DFT results

Q: What does DFT-HSE06 give for an interstitial O2 molecule in amorphous Ga-Zn oxide (Ga:Zn = 1:1) (at a site beside a void where it rests at charge 0 as a triplet O2 molecule, with O bonded to no metal, and O bonded to no metal) (remark: a learned potential made the glass; not checked against measurements, and a related check on crystals missed; one site in one model; includes a lasting rearrangement of the glass)?
A: The transition level ε(0/2-) measured down from the CBM is 1.07 eV and the transition level ε(-/2-) measured down from the CBM is 1.45 eV.

Q: What does DFT-r2SCAN give for N_O in a-InGaZnO4 (cooling rate 270 K/ps) (former O site (originally 2 × Zn at 2.00/2.00 Å, 1 × In at 2.09 Å, 1 × Ga at 2.26 Å)) (remark: a learned potential made the glass; not checked against measurements, and a related check on crystals missed; a single hole may be bound too weakly; one site in one model)?
A: The transition level ε(0/-) measured down from the CBM is 0.18 eV and the transition level ε(0/-) measured from the VBM is 0.98 eV.